DFT results

formula & symmetry & system & method & remark & result \\
\hline
InGaZnO4 & P2/m & Hf on In's site next to a vacancy of Zn, Ga and Zn ordered in rows, charge -1, on the In site with 6 O at 2.17 to 2.23 Å & DFT (r2SCAN) & - & QTAIM charge of a single O atom 1.3 Å away from the defect centre -1.24 e; QTAIM charge of a single O atom 1.5 Å away from the defect centre -1.28 e; QTAIM charge of a single O atom 2.7 Å away from the defect centre -1.30 e; QTAIM charge of a single O atom 2.8 Å away from the defect centre -1.32 e; QTAIM charge of a single Zn atom 2.8 Å away from the defect centre 1.34 e; QTAIM charge of a single Ga atom 2.9 Å away from the defect centre 1.93 e \\
monoclinic hafnia & - & F-H pair (F_O–Hᵢ), charge -2, at a 4-fold site of O, C1 symmetry, local vibrational mode: the highest of 3 & HSE06 at r2SCAN's lattice & - & mode frequency (harmonic) 1702 cm⁻¹ \\
polar orthorhombic (Pca21) ZrO2 with S on 6.25% of the anion sites & - & fully relaxed Zr₃₂O₆₀S₄ supercell & hybrid DFT (HSE06) & not checked against measurements & average high-frequency dielectric constant ε∞ 5.11 \\
gaseous CrO2Cl & - & name: chlorodioxochromium & ωB97M-V//ωB97X-D3(BJ) & not checked against measurements; unsure, as CCSD(T) disagrees; the double hybrid and the other functionals disagree & vertical IP 11.18 eV; adiabatic IE 10.81 eV \\
(2×1)-reconstructed Si(100) carrying one H on every dimer atom & - & etch step (*Ge)2(*SiH)SiF + HF(g) + H2O(g) → (*Ge)(*SiH)SiF2 + *GeH + H2O(g) (HF breaking the Si-Ge back bond, with H2O as the proton's relay; Ge in place of two of the site's Si neighbours), cell area 1.18 nm² & r2SCAN+rVV10 & the saddle covers only a later part of the step & lower bound on the imaginary frequency of the transition state 178 cm⁻¹ \\
nickel at the Σ5 (310)[001] symmetric tilt grain boundary in bcc molybdenum & - & substitutional at the most open Mo site, one solute per 0.78 nm² & DFT (r2SCAN) & this method missed its lab check & E_seg relative to a substitutional site in bulk Mo (negative if bound) -0.46 eV \\
polar orthorhombic (Pca21) ZrO2 with La on 6.25% of the cation sites and W on 3.12% of the cation sites & - & stress-free, one quasi-random Zr29La2WO64 cell, single domain, axis 1 the long one and 3 along the polarization as counted from fluorite & hybrid DFT (HSE06) & not checked against measurements & piezoelectric modulus d33 -1.6 pm/V; piezoelectric modulus d31 -7.8 pm/V; piezoelectric modulus d32 -2.5 pm/V; piezoelectric modulus d15 -6.8 pm/V; piezoelectric modulus d24 7.6 pm/V; piezoelectric strain coefficient d33,f of a laterally clamped film, along c -4.17 pm/V \\
gas-phase dissociative ionization e⁻ + SiHMeCl → SiHMe⁺ + Cl + 2 e⁻ & - & - & CCSD(T)//ωB97X-D3(BJ) & not checked against measurements & thermochemical onset at 0 K 12.07 eV \\
zinc-blende gallium(III) arsenide & - & vacancy-H pair (V_Ga–Hᵢ), charge 0, spin 1, about Cs symmetry, nucleus: As with 3 Ga at 2.44 to 2.47 Å, 3.68 Å from the atom with the most spin & DD-PBE0 on HSE06 geometries & the ground state is unsure; the isotropic part lacks core polarization & A_iso(⁷⁵As) 161 MHz; axial hyperfine interaction parameter b for ⁷⁵As (where A∥ = a + 2b) 29.8 MHz \\
H/Ge(001)-(2×1), H-covered everywhere but the reaction site & - & reaction C2H4(g) → C2H4* (addition to dangling bonds; one C atom bonds to each site) at the two atoms of one dimer (bare Ge and bare Ge), surface supercell of 2.56 nm² & HSE06-D3(BJ)//r2SCAN+rVV10 with a ωB97M-V cluster correction & not checked against measurements & reactant adsorption energy (negative if bound) -0.67 eV; reaction energy with the separated reactants as the zero of energy, to the product -1.52 eV \\
cobalt disilicide & Fm3̄m, No. 225 & off-center F on Si's site & LAK + defect scattering theory & not checked against measurements & residual resistivity increase per at.% of defects, dilute limit 17.8 μΩ cm per at.% \\
Ni adatom on Al/Ni-terminated D513 Ni2Al3(11-20) & - & bulk-terminated surface & PBEsol + transition-state theory with r2SCAN vibrations & the same calculation in r2SCAN missed its lab check on pure metals' adatoms; this ideal face wouldn't be stable in equilibrium & log10[Dd (cm²/s)] along [001] at T = 300 °C -23.2; common logarithm of the surface mass-transport product δD (cm³/s) for diffusion along [001] in stoichiometric material at 100 °C -47.1; common logarithm of the surface mass-transport product δD (cm³/s) for diffusion along [001] in stoichiometric material at 300 °C -33.9; common logarithm of the surface mass-transport product δD (cm³/s) for diffusion along [001] in stoichiometric material at 400 °C -30.3 \\
post-reaction complex of the gas-phase protolysis Rh(CH₂CHCH₂)(CO)₂ + HCOOH → Rh(HCOO)(CO)₂ + CH₃CHCH₂ & - & spin multiplicity 1 & PW6B95-D3(BJ)//ωB97X-D3(BJ) & not checked against measurements & H − H(separated reactants) at 298 K -43.9 kJ mol⁻¹ \\
gas-phase reaction Ni(tmeda)Cl2 → NiCl2 + tmeda & - & tmeda: tetramethylethylenediamine & optB88-vdW//PBE0-D3(BJ) & not checked against measurements & enthalpy change for the reaction at 298 K 187.1 kJ mol⁻¹ \\
α-cristobalite SiO2(101) with 4.9 single silanols per nm² & - & C atom (in C7H13N2Zr; bonded to 3 H and N; one of 2 alike) of the adsorbed product of the step O-Zr(C5H5)(NMe2)2* + NH3 → O-Zr(C5H5)(NH2)(NMe2)* + HNMe2 (earlier: ZrCp(NMe2)3 binds at O-H and loses NMe2 as HNMe2), coverage 0.61 per nm² & PBEsol ΔSCF on r2SCAN+rVV10 geometries & not checked against measurements; the product may have lower forms & C 1s CLS w.r.t. C coordinated to 3 H and 1 N in the free CpZr(NMe2)3 molecule 0.38 eV \\
F-terminated amorphous Al₂O₃ (7.2 F nm⁻²) & - & surface F atom (bonded to Al, and to In of the adsorbate; 0.1 Å below the adsorbate-free surface's top heavy atom; one of 2 alike) beside reacted InMe3 (split into C2H6In (on F) and CH3 (on Al)), areal coverage of 0.90 per square nanometer & r2SCAN on r2SCAN+rVV10 geometries & one small patch, and a learned potential made the glass; the surface is metastable, as it has a lower form; other products may be lower & Bader effective charge of fluorine in the ground state -0.84 e; F Bader charge (core-hole state, incl. hole charge) -0.03 e; difference between the highest and lowest initial-state F 1s shifts of like atoms 0.26 eV \\